Calculated properties

Q: What does PBEsol on HSE06 geometries give for an O vacancy (charge +1; spin moment 1 μB; 2.8 Å into the amorphous ZrO2 from the interface; nearest its centre are O at 1.6 Å, O at 1.6 Å and Zr at 1.6 Å) in a stack of amorphous ZrO2/amorphous SiO2 heterostructure (remark: atoms' shifts narrowly missed their lab check; one small model of the interface; includes a wider rearrangement of the stack; atoms move off their sites)?
A: The initial-state Zr 3d XPS shift produced by the defect at a single atomic site 2.9 Å from its center is 0.19 eV, the initial-state O 1s XPS shift produced by the defect at a single atomic site 3.0 Å from its center is -0.21 eV, the initial-state O 1s XPS shift produced by the defect at a single atomic site 3.1 Å from its center is 0.26 eV, the initial-state Zr 3d XPS shift produced by the defect at a single atomic site 3.1 Å from its center is 0.00 eV, the defect-induced initial-state O 1s binding-energy shift for one atom 3.2 Å from the defect center (3rd highest value among 3 site types at that distance) is 0.04 eV and the defect-induced chemical shift of the oxygen 1s binding energy (initial state, one atom, 2nd highest value among 3 environments at 3.2 Å from the defect centre) is 0.57 eV.

Q: What does PBEsol on r²SCAN geometries give for N on O's site (1.8 Å into the orthorhombic Hf0.5Zr0.5O2 from the electrode's outer plane that the polarization points away from; nearest its centre are N at 0.0 Å, W at 1.9 Å and Zr at 2.1 Å) in a stack of orthorhombic Hf0.5Zr0.5O2 film between (001)-oriented tungsten electrodes (remark: atoms' shifts narrowly missed their lab check; one small model of the interface)?
A: The initial-state Zr 3d XPS shift produced by the defect at a single atomic site 3.9 Å from its center is 0.02 eV.